one-shot HSE06 on r2SCAN+rVV10 orbitals and geometries predicts that a freestanding (011)-oriented nonpolar Pbcn HfO2 thin film with a thickness of 12 cation layers (indexing cell: 4.9 × 5.7 × 5.2 Å, adsorbates: none) (remark: not checked against measurements; the k-mesh can miss a band edge) has an electron affinity (from the bulk band edge, mean of both faces) of 2.16 eV.
one-shot HSE06 on r2SCAN+rVV10 orbitals and geometries gives a free-standing (010) film of 6 cation layers cut from monoclinic (P21/c) ZrO2 (with 1 × (O replaced by NH) on each face per 27 Å² cell) (remark: not checked against measurements; sensitive to the arrangement of H; the k-mesh can miss a band edge) an electron affinity (from the bulk band edge, mean of both faces) of 2.41 eV.
r2SCAN+rVV10 gives a free-standing Hf0.5Zr0.5O2 slab (parent phase: monoclinic P21/c, orientation: (-101), cation layers: 8) (alternate-plane Hf/Zr ordering, 1×2 lateral supercell, bare surfaces) (remark: not checked against measurements; the k-mesh can miss a band edge) an electron affinity (from the bulk band edge, mean of both faces) of 2.43 eV.